Simulation summary

4Hb-Se2Ta (P63/mmc), Sb(Se) (site 2 of 2), 1 out of 32 / r²SCAN+D3(BJ) (remark: doubtful: the cells may differ in a second way, such as a distortion that only some of them made, so their differences needn't come from the stated change) / substitution energy E_sub 2.23 eV
triclinic Ge7S3SeTe3 (P1), neutral V(Se), 70-atom simulation cell, with respect to the elemental phases / HSE06 (remark: doubtful: it includes the strain energy of another functional's geometry) / defect formation energy 1.38 eV
orthorhombic NRhZr3(110) slab (Cmcm), 9.4 Å thick layer / PBEsol / WF 3.32 eV
rhombohedral Hg2Se4TeZn3(010) slab (R3m), 8.4 Å thick layer / HSE03 / ionization potential (IP) 5.85 eV
orthorhombic MoTi3Zn2 (Cmmm) / r2SCAN / average volume per atom 15.5 Å3/atom
orthorhombic Ca2O3S3Ti2 (Fmm2) / BEEF-vdW (remark: doubtful) / electron band mass 0.61 m_e
Al2FeMn, (110) film, slab thickness of about 8 Å / PBEsol / DOS near EF (about ±0.2 eV) 0.682 states/eV per atom / spin polarization ratio near the Fermi energy -38.53 % / maximum spin magnetic moment on a single atom 2.839 μ_B
rhombohedral Ge3Sn (R3m), neutral V(Ge) (site 3 of 6), 32-atom supercell / r2SCAN / DOS near EF (about ±0.4 eV) 0.133 states/eV per atom
monoclinic Ga2NbV2 (C2/m) / HSE06 / calculated electronic band gap 0.00 eV
tetragonal As2Ga4NSb (I-42m), O(N), 1 out of 4 / HSE06 (remark: doubtful: it includes the strain energy of another functional's geometry) / substitution energy E_sub -1.14 eV
monoclinic BaMg2O14Si4Sr3 (Cm) / SevenNet-0 (machine-learned potential) / average volume per atom 14.6 Å3/atom
cubic Ge6Ir7Ti4 (Im-3m), neutral Ge(Ir) (6-fold site), 34-atom simulation cell, with respect to the elemental phases / PET-OMat-S (machine-learned potential) / defect formation energy 3.86 eV
orthorhombic Hf2O8TiV (Pmmm), neutral v(O) (next to 1 Hf and 2 Ti), 36-atom simulation cell, with respect to the elemental phases / r2SCAN (remark: doubtful) / defect formation energy 4.50 eV
tetragonal IrPtZr4(101) slab (P4/mcc), 8.4 Å thick layer / HSE06 / DOS near EF (about ±0.2 eV) 0.749 states/eV per atom
monoclinic As2GaIn3N2(010) slab (Cm), 3.8 Å thick layer / HISS / conduction band minimum below the vacuum level 3.33 eV
orthorhombic AlCaGaZn2(100) slab (Imm2), 8.1 Å thick layer / HSE06 / calculated electronic band gap 0.00 eV
HfAuIn (Cmcm), (001) surface, 6.8 Å film / r2SCAN / surface formation energy 1.33 J/m²
monoclinic NaPb2RbSb2 (Cm) / PET-MAD-S 1.6 (machine-learned potential) / average volume per atom 36.6 Å3/atom
tetragonal Fe3MnNi (I4mm) / PBEsol (remark: without LO-TO splitting) / ω_max(Γ) 284 cm-1
orthorhombic Ge2HfO8Ti (Imm2), neutral H(i), 24-atom supercell / AM05 (remark: doubtful) / total spin moment per cell 0.037 μ_B / maximum spin magnetic moment on a single atom 0.021 μ_B
tetragonal RbSbSr(100) slab (P4/nmm), 8.4 Å thick layer / HSEsol / calculated electronic band gap 1.09 eV
monoclinic BaF5La (C2/c), neutral Cu(i), 28-atom supercell / r2SCAN / calculated largest spacing between adjacent energy levels near the Fermi level 1.585 eV / calculated HOMO-LUMO energy gap ΔEHL 0.990 eV
triclinic Cl7IMo2O2 (P1) / mTASK / calculated electronic band gap 0.97 eV
cubic Bi2Rh3S2 (I213), Br(S), 1 out of 8 / HSE12s (remark: doubtful: the cells may differ in a second way, such as a distortion that only some of them made, so their differences needn't come from the stated change) / DOS near EF (about ±0.4 eV) 0.329 states/eV per atom
orthorhombic AgF3K(001) slab (Pnma), 12.0 Å thick layer / LDA / DOS near EF (about ±0.2 eV) 0.237 states/eV per atom
cubic MgMnPtRh(110) slab (F-43m), 4.3 Å thick layer / r2SCAN / net spin moment 1.08 μB/atom
RuAl2 (Fddd), Cd substituting for Ru, 1 in 8 / r²SCAN+SOC (remark: doubtful: it includes the strain energy of another functional's geometry) / substitution energy E_sub 4.65 eV
Nb3Rh (Fm-3m), (110) surface, 9.0 Å film / HISS+SOC (remark: doubtful: it includes the strain energy of another functional's geometry) / surface formation energy 2.63 J/m²
tetragonal CsNaSb(100) slab (I4/mmm), 5.5 Å thick layer / r2SCAN / WF 1.54 eV
tetragonal AgO4VZn (I-4) / HISS / calculated smallest valence-to-conduction band gap at the same k-point 4.800 eV
double perovskite La2LiO6Ru, neutral V(La), 40-atom simulation cell, with respect to the elemental phases / PBEsol (remark: not the ground state) / defect formation energy 9.86 eV
arsenopyrite-type AsFeSe / r2SCAN / electron band mass 2.44 m_e